First-principles data

formula & symmetry & method & E$_{form}$ [eV/atom] \\
\hline
Li$_2$GeSe$_3$ & Imm2 & PET-MAD-S 1.6 (machine-learned potential) & -0.90 \\
HgSn4S5 & R-3m & DFT-PBEsol & -0.39 \\